Relaxed structures from a DFT study of these cases:
- a 2-atom Re cluster on bare AlN(10-10)
- a single Re adatom on bare AlN(10-10)
- a 3-atom Re cluster on bare AlN(10-10)
- a 4-atom Re cluster on bare AlN(10-10)
- a 5-atom Re cluster on bare AlN(10-10)
- a 6-atom Re cluster on bare AlN(10-10)

They can include metastable forms and reference structures, such as a clean host or a free molecule. Learned potentials proposed many of the starting structures, and made any amorphous part.

A slab (Al48N48Re2, net moment 2 μB), relaxed in PBEsol with the first 48 atoms held:
98
Lattice="10.556 0 0 -4.6852 8.7729 0 0 0 27.4" pbc="T T F"
N 8.3 0.931 2
N 0.482 2.393 2
N 3.22 3.856 2
N 5.958 5.318 2
N -1.861 6.78 2
N 0.877 8.242 2
Al 1.306 0.851 2.201
Al 4.044 2.313 2.201
Al 6.782 3.775 2.201
Al -1.037 5.237 2.201
Al 1.701 6.699 2.201
Al 4.439 8.161 2.201
Al 6.656 0.716 2.763
N 3.024 0.928 2.84
Al -1.162 2.178 2.763
N 5.762 2.39 2.84
Al 1.576 3.64 2.763
N -2.057 3.853 2.84
Al 4.313 5.102 2.763
N 0.681 5.315 2.84
Al -3.505 6.564 2.763
N 3.419 6.777 2.84
Al -0.767 8.026 2.763
N -4.399 8.239 2.84
N 6.92 0.221 4.64
N -0.898 1.683 4.64
N 1.84 3.146 4.64
N 4.577 4.608 4.64
N -3.241 6.07 4.64
N -0.503 7.532 4.64
Al -0.01 0.019 4.68
Al 2.728 1.482 4.68
Al 5.466 2.944 4.68
Al -2.352 4.406 4.68
Al 0.386 5.868 4.68
Al 3.124 7.33 4.68
Al 5.277 0.003 5.512
N 1.644 0.218 5.535
Al 8.015 1.465 5.512
N 4.381 1.681 5.535
Al 0.197 2.927 5.512
N 7.119 3.143 5.535
Al 2.935 4.389 5.512
N -0.699 4.605 5.535
Al 5.672 5.852 5.512
N 2.039 6.067 5.535
Al -2.146 7.314 5.512
N 4.776 7.529 5.535
Al 1.374 0.744 7.347
N 8.279 0.946 7.309
N 0.481 2.419 7.309
Al 6.829 3.654 7.332
N 3.197 3.873 7.348
Al -0.962 5.13 7.332
N 5.937 5.33 7.326
N -1.859 6.804 7.326
Al 4.49 8.046 7.347
N 0.875 8.271 7.348
Al 4.115 2.199 7.369
Al 1.756 6.577 7.369
Al 6.665 0.754 8.238
N 3.013 0.961 8.247
Al -1.17 2.193 8.163
Al 1.538 3.654 8.237
N -2.068 3.873 8.174
Al 4.286 5.133 8.206
Al -3.53 6.612 8.151
N 3.398 6.804 8.247
Al -0.778 8.066 8.206
N -4.409 8.256 8.19
N 5.767 2.427 8.269
N 0.648 5.33 8.269
N -0.866 1.624 9.895
Al -2.357 4.416 9.933
N -3.241 6.07 9.985
N 6.956 0.235 10.093
Al 2.749 1.464 10.13
Al 5.514 2.903 10.145
N 1.808 3.123 10.093
N 4.596 4.574 10.058
Al 0.392 5.806 10.145
Al 3.127 7.303 10.13
N -0.485 7.498 10.058
Al -4.674 8.753 10.053
Al 5.229 0.119 10.706
Al 2.865 4.495 10.706
Al 5.604 5.985 10.668
Al -2.219 7.445 10.668
N 1.637 0.215 10.877
Al 8.116 1.495 10.886
N 4.402 1.673 10.91
Al 0.116 2.86 10.886
N 7.197 3.188 10.939
N -0.78 4.566 10.939
N 2.034 6.046 10.91
N 4.783 7.532 10.877
Re -1.824 3.417 12.403
Re -1.45 2.715 14.396

A slab (Al48N48Re2, net moment 2 μB), relaxed in rev-vdW-DF2 with the first 48 atoms held:
98
Lattice="10.556 0 0 -4.6852 8.7729 0 0 0 27.4" pbc="T T F"
N 8.3 0.931 2
N 0.482 2.393 2
N 3.22 3.856 2
N 5.958 5.318 2
N -1.861 6.78 2
N 0.877 8.242 2
Al 1.306 0.851 2.201
Al 4.044 2.313 2.201
Al 6.782 3.775 2.201
Al -1.037 5.237 2.201
Al 1.701 6.699 2.201
Al 4.439 8.161 2.201
Al 6.656 0.716 2.763
N 3.024 0.928 2.84
Al -1.162 2.178 2.763
N 5.762 2.39 2.84
Al 1.576 3.64 2.763
N -2.057 3.853 2.84
Al 4.313 5.102 2.763
N 0.681 5.315 2.84
Al -3.505 6.564 2.763
N 3.419 6.777 2.84
Al -0.767 8.026 2.763
N -4.399 8.239 2.84
N 6.92 0.221 4.64
N -0.898 1.683 4.64
N 1.84 3.146 4.64
N 4.577 4.608 4.64
N -3.241 6.07 4.64
N -0.503 7.532 4.64
Al -0.01 0.019 4.68
Al 2.728 1.482 4.68
Al 5.466 2.944 4.68
Al -2.352 4.406 4.68
Al 0.386 5.868 4.68
Al 3.124 7.33 4.68
Al 5.277 0.003 5.512
N 1.644 0.218 5.535
Al 8.015 1.465 5.512
N 4.381 1.681 5.535
Al 0.197 2.927 5.512
N 7.119 3.143 5.535
Al 2.935 4.389 5.512
N -0.699 4.605 5.535
Al 5.672 5.852 5.512
N 2.039 6.067 5.535
Al -2.146 7.314 5.512
N 4.776 7.529 5.535
N 8.278 0.946 7.315
N 0.482 2.42 7.315
Al 6.831 3.653 7.339
Al -0.962 5.128 7.339
N 5.937 5.33 7.331
N -1.86 6.803 7.331
Al 1.374 0.743 7.354
Al 4.115 2.198 7.375
N 3.199 3.874 7.353
Al 1.757 6.576 7.375
Al 4.49 8.045 7.354
N 0.873 8.27 7.353
Al 6.664 0.752 8.248
Al -1.169 2.191 8.176
Al 1.541 3.653 8.248
N -2.067 3.873 8.188
Al 4.287 5.133 8.218
Al -3.529 6.61 8.166
Al -0.778 8.065 8.218
N -4.408 8.255 8.203
N 3.013 0.961 8.26
N 5.768 2.426 8.28
N 0.649 5.329 8.28
N 3.397 6.804 8.26
N -0.867 1.626 9.913
Al -2.354 4.41 9.954
N -3.238 6.065 10.005
N 6.955 0.234 10.11
N 1.81 3.124 10.11
N 4.596 4.574 10.077
N -0.486 7.498 10.076
Al -4.674 8.754 10.072
Al 2.748 1.462 10.15
Al 5.512 2.903 10.163
Al 0.394 5.808 10.163
Al 3.128 7.303 10.15
Al 5.232 0.112 10.745
Al 2.869 4.487 10.745
Al 5.609 5.978 10.704
Al -2.216 7.436 10.704
N 1.64 0.209 10.895
Al 8.112 1.498 10.908
N 4.403 1.668 10.931
Al 0.116 2.865 10.909
N 2.037 6.042 10.931
N 4.787 7.527 10.895
N 7.196 3.182 10.953
N -0.775 4.562 10.953
Re -1.821 3.41 12.459
Re -1.401 2.622 14.425

A slab (Al48N48Re3, net moment 1 μB), relaxed in r2SCAN+rVV10 with the first 48 atoms held:
99
Lattice="10.556 0 0 -4.6852 8.7729 0 0 0 27.4" pbc="T T F"
N 8.3 0.931 2
N 0.482 2.393 2
N 3.22 3.856 2
N 5.958 5.318 2
N -1.861 6.78 2
N 0.877 8.242 2
Al 1.306 0.851 2.201
Al 4.044 2.313 2.201
Al 6.782 3.775 2.201
Al -1.037 5.237 2.201
Al 1.701 6.699 2.201
Al 4.439 8.161 2.201
Al 6.656 0.716 2.763
N 3.024 0.928 2.84
Al -1.162 2.178 2.763
N 5.762 2.39 2.84
Al 1.576 3.64 2.763
N -2.057 3.853 2.84
Al 4.313 5.102 2.763
N 0.681 5.315 2.84
Al -3.505 6.564 2.763
N 3.419 6.777 2.84
Al -0.767 8.026 2.763
N -4.399 8.239 2.84
N 6.92 0.221 4.64
N -0.898 1.683 4.64
N 1.84 3.146 4.64
N 4.577 4.608 4.64
N -3.241 6.07 4.64
N -0.503 7.532 4.64
Al -0.01 0.019 4.68
Al 2.728 1.482 4.68
Al 5.466 2.944 4.68
Al -2.352 4.406 4.68
Al 0.386 5.868 4.68
Al 3.124 7.33 4.68
Al 5.277 0.003 5.512
N 1.644 0.218 5.535
Al 8.015 1.465 5.512
N 4.381 1.681 5.535
Al 0.197 2.927 5.512
N 7.119 3.143 5.535
Al 2.935 4.389 5.512
N -0.699 4.605 5.535
Al 5.672 5.852 5.512
N 2.039 6.067 5.535
Al -2.146 7.314 5.512
N 4.776 7.529 5.535
Al 1.367 0.743 7.342
N 8.285 0.951 7.312
Al 4.103 2.197 7.345
N 0.474 2.416 7.311
Al 6.837 3.661 7.329
N 3.203 3.875 7.342
Al -0.972 5.128 7.329
N 5.941 5.332 7.322
Al 1.764 6.586 7.345
N -1.864 6.801 7.323
Al 4.494 8.051 7.342
N 0.87 8.267 7.342
Al 6.666 0.746 8.223
N 3.01 0.958 8.226
Al -1.174 2.201 8.181
N 5.758 2.416 8.223
Al 1.545 3.648 8.222
N -2.07 3.877 8.195
Al 4.292 5.143 8.197
N 0.662 5.332 8.222
Al -3.528 6.608 8.165
N 3.401 6.804 8.226
Al -0.789 8.067 8.197
N -4.411 8.26 8.192
N -0.886 1.661 9.933
Al 5.431 2.886 10.041
Al -2.344 4.39 9.978
Al 0.453 5.866 10.041
N -3.228 6.045 9.979
Al -4.679 8.764 10.046
N 6.954 0.208 10.061
Al 2.743 1.443 10.106
N 1.83 3.109 10.059
N 4.596 4.585 10.051
Al 3.146 7.296 10.106
N -0.495 7.504 10.051
Al 5.241 0.109 10.699
Al 2.866 4.479 10.698
Al 5.637 5.967 10.731
Al -2.221 7.406 10.735
N 1.639 0.195 10.848
N 7.117 3.104 10.816
N -0.666 4.585 10.815
N 4.798 7.521 10.848
Al 8.112 1.422 10.939
N 4.397 1.653 10.871
Al 0.18 2.824 10.938
N 2.053 6.038 10.872
Re 7.455 3.324 12.728
Re -1.034 4.428 12.728
Re -1.166 2.19 13.206

A slab (Al48N48Re3, net moment 1 μB), relaxed in r2SCAN+rVV10 with the first 48 atoms held:
99
Lattice="10.556 0 0 -4.6852 8.7729 0 0 0 27.4" pbc="T T F"
N 8.3 0.931 2
N 0.482 2.393 2
N 3.22 3.856 2
N 5.958 5.318 2
N -1.861 6.78 2
N 0.877 8.242 2
Al 1.306 0.851 2.201
Al 4.044 2.313 2.201
Al 6.782 3.775 2.201
Al -1.037 5.237 2.201
Al 1.701 6.699 2.201
Al 4.439 8.161 2.201
Al 6.656 0.716 2.763
N 3.024 0.928 2.84
Al -1.162 2.178 2.763
N 5.762 2.39 2.84
Al 1.576 3.64 2.763
N -2.057 3.853 2.84
Al 4.313 5.102 2.763
N 0.681 5.315 2.84
Al -3.505 6.564 2.763
N 3.419 6.777 2.84
Al -0.767 8.026 2.763
N -4.399 8.239 2.84
N 6.92 0.221 4.64
N -0.898 1.683 4.64
N 1.84 3.146 4.64
N 4.577 4.608 4.64
N -3.241 6.07 4.64
N -0.503 7.532 4.64
Al -0.01 0.019 4.68
Al 2.728 1.482 4.68
Al 5.466 2.944 4.68
Al -2.352 4.406 4.68
Al 0.386 5.868 4.68
Al 3.124 7.33 4.68
Al 5.277 0.003 5.512
N 1.644 0.218 5.535
Al 8.015 1.465 5.512
N 4.381 1.681 5.535
Al 0.197 2.927 5.512
N 7.119 3.143 5.535
Al 2.935 4.389 5.512
N -0.699 4.605 5.535
Al 5.672 5.852 5.512
N 2.039 6.067 5.535
Al -2.146 7.314 5.512
N 4.776 7.529 5.535
Al 1.371 0.736 7.345
N 8.284 0.949 7.325
Al 4.109 2.197 7.348
N 0.476 2.417 7.324
Al 6.844 3.671 7.342
N 3.222 3.88 7.327
Al -0.985 5.127 7.342
N 5.95 5.337 7.306
Al 1.761 6.581 7.348
N -1.873 6.797 7.306
Al 4.497 8.044 7.345
N 0.855 8.254 7.327
Al 6.636 0.729 8.178
N 3.012 0.96 8.223
Al -1.169 2.191 8.176
N 5.77 2.412 8.232
Al 1.575 3.664 8.178
Al 4.317 5.153 8.201
N 0.659 5.32 8.232
Al -3.538 6.625 8.175
N 3.399 6.804 8.223
Al -0.811 8.052 8.201
N -4.425 8.287 8.203
N -2.061 3.86 8.251
N -3.25 6.085 9.913
N 6.932 0.184 10.026
N -0.88 1.65 10.023
N 1.864 3.115 10.026
Al -2.375 4.449 10.047
N 4.598 4.588 10.009
N -0.498 7.503 10.009
Al 2.748 1.404 10.111
Al 5.433 2.907 10.059
Al 0.434 5.875 10.059
Al 3.177 7.271 10.111
Al -4.643 8.696 10.099
Al 5.206 0.092 10.664
Al 7.991 1.499 10.678
Al 0.182 2.967 10.678
Al 2.9 4.499 10.664
N 1.664 0.174 10.874
N 4.405 1.654 10.873
N 7.139 3.082 10.94
N -0.661 4.556 10.939
Al 5.693 5.901 10.915
N 2.047 6.033 10.874
Al -2.198 7.323 10.915
N 4.801 7.488 10.874
Re 6.868 4.29 12.606
Re -1.513 5.453 12.606
Re -3.306 6.192 13.828

A slab (Al48N48Re3, net moment 1 μB), relaxed in PBEsol with the first 48 atoms held:
99
Lattice="10.556 0 0 -4.6852 8.7729 0 0 0 27.4" pbc="T T F"
N 8.3 0.931 2
N 0.482 2.393 2
N 3.22 3.856 2
N 5.958 5.318 2
N -1.861 6.78 2
N 0.877 8.242 2
Al 1.306 0.851 2.201
Al 4.044 2.313 2.201
Al 6.782 3.775 2.201
Al -1.037 5.237 2.201
Al 1.701 6.699 2.201
Al 4.439 8.161 2.201
Al 6.656 0.716 2.763
N 3.024 0.928 2.84
Al -1.162 2.178 2.763
N 5.762 2.39 2.84
Al 1.576 3.64 2.763
N -2.057 3.853 2.84
Al 4.313 5.102 2.763
N 0.681 5.315 2.84
Al -3.505 6.564 2.763
N 3.419 6.777 2.84
Al -0.767 8.026 2.763
N -4.399 8.239 2.84
N 6.92 0.221 4.64
N -0.898 1.683 4.64
N 1.84 3.146 4.64
N 4.577 4.608 4.64
N -3.241 6.07 4.64
N -0.503 7.532 4.64
Al -0.01 0.019 4.68
Al 2.728 1.482 4.68
Al 5.466 2.944 4.68
Al -2.352 4.406 4.68
Al 0.386 5.868 4.68
Al 3.124 7.33 4.68
Al 5.277 0.003 5.512
N 1.644 0.218 5.535
Al 8.015 1.465 5.512
N 4.381 1.681 5.535
Al 0.197 2.927 5.512
N 7.119 3.143 5.535
Al 2.935 4.389 5.512
N -0.699 4.605 5.535
Al 5.672 5.852 5.512
N 2.039 6.067 5.535
Al -2.146 7.314 5.512
N 4.776 7.529 5.535
Al 1.367 0.742 7.348
N 8.284 0.951 7.318
Al 4.103 2.195 7.35
N 0.474 2.418 7.318
Al 6.836 3.661 7.333
N 3.205 3.877 7.347
Al -0.972 5.128 7.333
N 5.941 5.335 7.326
Al 1.766 6.585 7.35
N -1.866 6.803 7.326
Al 4.495 8.05 7.348
N 0.868 8.266 7.347
Al 6.665 0.742 8.234
N 3.009 0.959 8.24
Al -1.173 2.198 8.196
N 5.757 2.415 8.232
Al 1.548 3.647 8.234
N -2.069 3.876 8.201
Al 4.296 5.144 8.212
N 0.663 5.333 8.232
Al -3.529 6.61 8.18
N 3.401 6.806 8.24
Al -0.792 8.064 8.212
N -4.414 8.266 8.21
N -0.888 1.664 9.963
Al 5.419 2.882 10.048
Al -2.345 4.392 9.982
Al 0.463 5.873 10.048
N -3.229 6.048 9.989
N 6.956 0.203 10.072
Al 2.745 1.434 10.121
N 1.835 3.105 10.072
N 4.6 4.589 10.066
Al 3.153 7.29 10.121
N -0.5 7.503 10.066
Al -4.676 8.758 10.071
Al 5.239 0.108 10.713
Al 2.869 4.479 10.713
N 7.114 3.095 10.818
N -0.656 4.582 10.818
Al 5.648 5.959 10.789
Al -2.222 7.393 10.789
N 1.637 0.199 10.89
N 4.394 1.656 10.907
N 2.052 6.043 10.907
N 4.796 7.524 10.89
Al 8.106 1.403 10.971
Al 0.197 2.817 10.971
Re 7.435 3.346 12.7
Re -1.043 4.456 12.7
Re -1.188 2.227 13.202

A slab (Al48N48Re3, net moment 1 μB), relaxed in rev-vdW-DF2 with the first 48 atoms held:
99
Lattice="10.556 0 0 -4.6852 8.7729 0 0 0 27.4" pbc="T T F"
N 8.3 0.931 2
N 0.482 2.393 2
N 3.22 3.856 2
N 5.958 5.318 2
N -1.861 6.78 2
N 0.877 8.242 2
Al 1.306 0.851 2.201
Al 4.044 2.313 2.201
Al 6.782 3.775 2.201
Al -1.037 5.237 2.201
Al 1.701 6.699 2.201
Al 4.439 8.161 2.201
Al 6.656 0.716 2.763
N 3.024 0.928 2.84
Al -1.162 2.178 2.763
N 5.762 2.39 2.84
Al 1.576 3.64 2.763
N -2.057 3.853 2.84
Al 4.313 5.102 2.763
N 0.681 5.315 2.84
Al -3.505 6.564 2.763
N 3.419 6.777 2.84
Al -0.767 8.026 2.763
N -4.399 8.239 2.84
N 6.92 0.221 4.64
N -0.898 1.683 4.64
N 1.84 3.146 4.64
N 4.577 4.608 4.64
N -3.241 6.07 4.64
N -0.503 7.532 4.64
Al -0.01 0.019 4.68
Al 2.728 1.482 4.68
Al 5.466 2.944 4.68
Al -2.352 4.406 4.68
Al 0.386 5.868 4.68
Al 3.124 7.33 4.68
Al 5.277 0.003 5.512
N 1.644 0.218 5.535
Al 8.015 1.465 5.512
N 4.381 1.681 5.535
Al 0.197 2.927 5.512
N 7.119 3.143 5.535
Al 2.935 4.389 5.512
N -0.699 4.605 5.535
Al 5.672 5.852 5.512
N 2.039 6.067 5.535
Al -2.146 7.314 5.512
N 4.776 7.529 5.535
N 8.285 0.952 7.324
N 0.473 2.417 7.324
Al 6.835 3.66 7.338
Al -0.971 5.128 7.338
N 5.942 5.335 7.332
N -1.867 6.803 7.332
Al 1.368 0.741 7.354
Al 4.103 2.196 7.357
N 3.204 3.878 7.353
Al 1.766 6.585 7.356
Al 4.495 8.049 7.355
N 0.867 8.267 7.353
Al 6.666 0.741 8.246
Al -1.172 2.196 8.208
N 5.757 2.415 8.245
Al 1.549 3.646 8.246
N -2.069 3.875 8.21
Al 4.297 5.144 8.225
N 0.663 5.332 8.245
Al -3.529 6.609 8.196
Al -0.792 8.063 8.225
N -4.414 8.266 8.221
N 3.01 0.96 8.253
N 3.401 6.806 8.253
N -0.888 1.664 9.98
Al -2.343 4.389 9.993
N -3.228 6.045 10.01
N 6.956 0.204 10.09
Al 2.746 1.435 10.141
Al 5.425 2.884 10.068
N 1.834 3.106 10.09
N 4.599 4.587 10.082
Al 0.458 5.868 10.068
Al 3.152 7.29 10.141
N -0.498 7.502 10.083
Al -4.676 8.757 10.087
Al 5.242 0.101 10.751
N 7.121 3.098 10.846
Al 2.873 4.473 10.751
N -0.663 4.579 10.846
Al 5.65 5.953 10.824
Al -2.218 7.389 10.824
N 1.639 0.196 10.905
N 4.398 1.655 10.925
N 2.051 6.039 10.925
N 4.797 7.521 10.905
Al 8.108 1.404 10.992
Al 0.196 2.816 10.992
Re 7.425 3.342 12.749
Re -1.034 4.462 12.749
Re -1.185 2.22 13.256

A slab (Al48N48Re3, net moment 3 μB), relaxed in PBEsol with the first 48 atoms held:
99
Lattice="10.556 0 0 -4.6852 8.7729 0 0 0 27.4" pbc="T T F"
N 8.3 0.931 2
N 0.482 2.393 2
N 3.22 3.856 2
N 5.958 5.318 2
N -1.861 6.78 2
N 0.877 8.242 2
Al 1.306 0.851 2.201
Al 4.044 2.313 2.201
Al 6.782 3.775 2.201
Al -1.037 5.237 2.201
Al 1.701 6.699 2.201
Al 4.439 8.161 2.201
Al 6.656 0.716 2.763
N 3.024 0.928 2.84
Al -1.162 2.178 2.763
N 5.762 2.39 2.84
Al 1.576 3.64 2.763
N -2.057 3.853 2.84
Al 4.313 5.102 2.763
N 0.681 5.315 2.84
Al -3.505 6.564 2.763
N 3.419 6.777 2.84
Al -0.767 8.026 2.763
N -4.399 8.239 2.84
N 6.92 0.221 4.64
N -0.898 1.683 4.64
N 1.84 3.146 4.64
N 4.577 4.608 4.64
N -3.241 6.07 4.64
N -0.503 7.532 4.64
Al -0.01 0.019 4.68
Al 2.728 1.482 4.68
Al 5.466 2.944 4.68
Al -2.352 4.406 4.68
Al 0.386 5.868 4.68
Al 3.124 7.33 4.68
Al 5.277 0.003 5.512
N 1.644 0.218 5.535
Al 8.015 1.465 5.512
N 4.381 1.681 5.535
Al 0.197 2.927 5.512
N 7.119 3.143 5.535
Al 2.935 4.389 5.512
N -0.699 4.605 5.535
Al 5.672 5.852 5.512
N 2.039 6.067 5.535
Al -2.146 7.314 5.512
N 4.776 7.529 5.535
N 8.282 0.949 7.327
N 0.478 2.418 7.327
Al 6.845 3.67 7.347
N 3.224 3.884 7.331
Al -0.984 5.126 7.347
N 5.951 5.338 7.312
N -1.873 6.796 7.312
N 0.852 8.254 7.331
Al 1.373 0.735 7.35
Al 4.112 2.199 7.354
Al 1.758 6.579 7.354
Al 4.497 8.041 7.35
Al 6.634 0.729 8.19
N 3.014 0.961 8.233
Al -1.169 2.19 8.182
N 5.77 2.417 8.248
Al 1.577 3.665 8.19
Al 4.32 5.152 8.216
N 0.655 5.322 8.248
Al -3.533 6.616 8.194
N 3.397 6.803 8.233
Al -0.813 8.049 8.216
N -4.422 8.281 8.213
N -2.061 3.86 8.259
N -3.245 6.077 9.944
N 6.923 0.176 10.033
N -0.878 1.646 10.021
N 1.875 3.118 10.033
N 4.607 4.603 10.033
N -0.516 7.505 10.033
Al 2.755 1.409 10.118
Al 5.438 2.913 10.08
Al -2.367 4.433 10.061
Al 0.427 5.874 10.079
Al 3.169 7.267 10.118
Al -4.645 8.699 10.101
Al 5.199 0.095 10.681
Al 8.001 1.475 10.698
Al 0.197 2.945 10.698
Al 2.902 4.505 10.681
N 1.651 0.202 10.902
N 4.403 1.665 10.907
N 2.039 6.04 10.907
N 4.786 7.514 10.901
N 7.15 3.069 10.968
N -0.655 4.538 10.968
Al 5.692 5.925 10.962
Al -2.218 7.338 10.962
Re 6.872 4.272 12.61
Re -1.501 5.438 12.61
Re -3.384 6.338 13.515

A slab (Al48N48Re3, net moment 3 μB), relaxed in rev-vdW-DF2 with the first 48 atoms held:
99
Lattice="10.556 0 0 -4.6852 8.7729 0 0 0 27.4" pbc="T T F"
N 8.3 0.931 2
N 0.482 2.393 2
N 3.22 3.856 2
N 5.958 5.318 2
N -1.861 6.78 2
N 0.877 8.242 2
Al 1.306 0.851 2.201
Al 4.044 2.313 2.201
Al 6.782 3.775 2.201
Al -1.037 5.237 2.201
Al 1.701 6.699 2.201
Al 4.439 8.161 2.201
Al 6.656 0.716 2.763
N 3.024 0.928 2.84
Al -1.162 2.178 2.763
N 5.762 2.39 2.84
Al 1.576 3.64 2.763
N -2.057 3.853 2.84
Al 4.313 5.102 2.763
N 0.681 5.315 2.84
Al -3.505 6.564 2.763
N 3.419 6.777 2.84
Al -0.767 8.026 2.763
N -4.399 8.239 2.84
N 6.92 0.221 4.64
N -0.898 1.683 4.64
N 1.84 3.146 4.64
N 4.577 4.608 4.64
N -3.241 6.07 4.64
N -0.503 7.532 4.64
Al -0.01 0.019 4.68
Al 2.728 1.482 4.68
Al 5.466 2.944 4.68
Al -2.352 4.406 4.68
Al 0.386 5.868 4.68
Al 3.124 7.33 4.68
Al 5.277 0.003 5.512
N 1.644 0.218 5.535
Al 8.015 1.465 5.512
N 4.381 1.681 5.535
Al 0.197 2.927 5.512
N 7.119 3.143 5.535
Al 2.935 4.389 5.512
N -0.699 4.605 5.535
Al 5.672 5.852 5.512
N 2.039 6.067 5.535
Al -2.146 7.314 5.512
N 4.776 7.529 5.535
N 8.283 0.949 7.333
N 0.477 2.417 7.333
N 3.222 3.884 7.338
N 5.951 5.34 7.319
N -1.876 6.797 7.319
N 0.852 8.256 7.337
Al 1.374 0.734 7.357
Al 4.11 2.199 7.36
Al 6.843 3.669 7.352
Al -0.983 5.127 7.352
Al 1.759 6.58 7.36
Al 4.498 8.04 7.357
Al 6.636 0.73 8.202
N 3.013 0.963 8.248
Al -1.168 2.189 8.195
Al 1.575 3.665 8.202
Al 4.318 5.152 8.227
Al -3.532 6.615 8.212
N 3.396 6.805 8.248
Al -0.811 8.05 8.227
N -4.422 8.282 8.228
N 5.768 2.417 8.258
N -2.061 3.861 8.266
N 0.656 5.324 8.258
N -0.879 1.648 10.042
N 4.604 4.599 10.047
N -3.243 6.073 9.97
N -0.511 7.505 10.047
N 6.925 0.181 10.052
Al 2.752 1.411 10.14
Al 5.441 2.912 10.096
N 1.87 3.119 10.052
Al -2.364 4.427 10.069
Al 0.426 5.871 10.096
Al 3.169 7.271 10.14
Al -4.647 8.702 10.123
Al 5.204 0.09 10.718
Al 8 1.478 10.736
Al 0.194 2.947 10.736
Al 2.903 4.498 10.718
N 1.654 0.196 10.922
N 4.405 1.663 10.925
N 2.04 6.037 10.925
N 4.789 7.508 10.922
N 7.149 3.079 10.987
N -0.663 4.544 10.987
Al 5.688 5.915 10.983
Al -2.207 7.335 10.983
Re 6.862 4.275 12.666
Re -1.498 5.448 12.666
Re -3.372 6.316 13.643

A slab (Al48N48Re4, net moment 2 μB), relaxed in r2SCAN+rVV10 with the first 48 atoms held:
100
Lattice="10.556 0 0 -4.6852 8.7729 0 0 0 27.4" pbc="T T F"
N 8.3 0.931 2
N 0.482 2.393 2
N 3.22 3.856 2
N 5.958 5.318 2
N -1.861 6.78 2
N 0.877 8.242 2
Al 1.306 0.851 2.201
Al 4.044 2.313 2.201
Al 6.782 3.775 2.201
Al -1.037 5.237 2.201
Al 1.701 6.699 2.201
Al 4.439 8.161 2.201
Al 6.656 0.716 2.763
N 3.024 0.928 2.84
Al -1.162 2.178 2.763
N 5.762 2.39 2.84
Al 1.576 3.64 2.763
N -2.057 3.853 2.84
Al 4.313 5.102 2.763
N 0.681 5.315 2.84
Al -3.505 6.564 2.763
N 3.419 6.777 2.84
Al -0.767 8.026 2.763
N -4.399 8.239 2.84
N 6.92 0.221 4.64
N -0.898 1.683 4.64
N 1.84 3.146 4.64
N 4.577 4.608 4.64
N -3.241 6.07 4.64
N -0.503 7.532 4.64
Al -0.01 0.019 4.68
Al 2.728 1.482 4.68
Al 5.466 2.944 4.68
Al -2.352 4.406 4.68
Al 0.386 5.868 4.68
Al 3.124 7.33 4.68
Al 5.277 0.003 5.512
N 1.644 0.218 5.535
Al 8.015 1.465 5.512
N 4.381 1.681 5.535
Al 0.197 2.927 5.512
N 7.119 3.143 5.535
Al 2.935 4.389 5.512
N -0.699 4.605 5.535
Al 5.672 5.852 5.512
N 2.039 6.067 5.535
Al -2.146 7.314 5.512
N 4.776 7.529 5.535
Al 1.374 0.749 7.316
N 8.28 0.945 7.309
Al 4.111 2.203 7.348
N 0.481 2.418 7.309
Al 6.836 3.661 7.345
Al -0.972 5.128 7.345
N 5.937 5.33 7.312
Al 1.755 6.582 7.348
N -1.859 6.803 7.312
Al 4.485 8.049 7.316
N 3.204 3.879 7.358
N 0.866 8.269 7.358
Al -1.191 2.232 8.149
Al 6.653 0.771 8.227
N 3.007 0.945 8.22
N 5.743 2.425 8.245
Al 1.532 3.673 8.227
N -2.073 3.884 8.191
Al 4.323 5.127 8.233
N 0.663 5.349 8.245
Al -3.508 6.57 8.164
N 3.414 6.8 8.22
Al -0.794 8.032 8.233
N -4.4 8.241 8.151
Al -0.017 0.034 9.877
N -0.883 1.656 9.882
N -3.22 6.031 9.924
Al 2.798 1.516 10.015
Al 3.056 7.292 10.014
N 6.953 0.223 10.078
Al 5.515 2.905 10.136
N 1.82 3.119 10.078
Al -2.319 4.344 10.06
N 4.625 4.606 10.1
Al 0.391 5.806 10.136
N -0.527 7.491 10.1
Al 5.22 0.099 10.694
Al 2.886 4.49 10.694
N 1.671 0.193 10.757
N 4.782 7.493 10.757
Al 8.09 1.558 10.906
N 4.384 1.651 10.886
Al 0.079 2.917 10.906
N 7.16 3.116 10.881
N -0.7 4.556 10.881
Al 5.801 5.842 10.925
N 2.062 6.049 10.886
Al -2.208 7.201 10.925
Re 1.238 0.309 12.624
Re 4.925 7.917 12.625
Re 9.785 1.441 13.168
Re -3.651 6.839 13.306
